Simulation summary

Compound	Case	Theory	Dipole moment (0.5 Å apart) [D]	Dipole moment (0.6 Å apart) [D]	Dipole moment (0.7 Å apart) [D]	Dipole moment (0.8 Å apart) [D]	Dipole moment (0.9 Å apart) [D]	Dipole moment (1 Å apart) [D]
isolated neutral O–Pd atom pair	for the lowest state found, signed by the polarity of the palladium end	scalar-relativistic r²SCAN	-3.09	-2.25	-2.64	-3.01	-3.09	-2.69